First-principles data

formula & symmetry & method & remark & result \\
\hline
VF$_4$ & P2$_1$/c, monoclinic & r2SCAN+U+rVV10 & - & highest lattice vibrational frequency 869 cm^-1; frequency of the uppermost LO branch as q → 0 866 cm^-1; average phonon frequency ⟨ω⟩ 328 cm^-1; θ$_D$ (from mean phonon frequency) 629 K; largest phonon band gap 49 cm^-1; E$_{ZPE}$ 61.0 meV/atom \\
Eu$_2$H$_3$Cl & P$\bar{3}$m1, trigonal & r²SCAN & may be too low, without LO-TO splitting & highest lattice vibrational frequency 1089 cm^-1 \\